Compound  Case  experiment  Theory  Lattice heat conductivity [W/m-K]  Isotope-pure lattice thermal conductivity (LTC) [W/m-K]  Phonon thermal conductivity κ$_{ph}$ in grains of size 100 nm [W/m-K]  Lattice thermal diffusivity [mm²/s]  Constant-volume heat capacity [MJ/(m³ K)]  Heat-capacity-weighted phonon–phonon linewidth in per cent of frequency
SC16 GaAs  at 300 K  GaAs (F-43m): thermal conductivity 46 W/(m K) (typical value)  r2SCAN  14  15  6.0  7.8  1.84  0.75